Simulation summary

SnGe3 (tin germanide) (P3m1, trigonal), neutral germanium vacancy (VGe) (site 5 of 6), Ge-rich case, periodic cell with 32 atoms
functional: PBE
formation enthalpy: 1.90 eV

HfZr2TiO8 (hafnium zirconium titanium oxide) (P-42m, tetragonal)
functional: PBEsol
a: 5.046 Å
length of lattice vector c: 5.034 Å

Mo2 S1 Se3 (C2/m, monoclinic)
functional: PBE+D3(BJ)
mean layer spacing: 6.299 Å

Ge1 Si3 (P21/m, monoclinic), neutral hydrogen interstitial (H_i), 32 atoms/cell
functional: PBEsol
remark: doubtful
total spin magnetic moment of the cell: 0.001 μB
maximum spin magnetic moment on a single atom: 0.000 μB